| formula | symmetry | system | functional | energy relative to the unstrained cell [meV/atom] | mean in-plane stress, positive in tension [GPa] |
|---|---|---|---|---|---|
| YSc₂Al₂N₅ | C2/m | -1% (001) biaxial strain | PET-OMat-S (machine-learned potential) | 3.140 | -4.629 |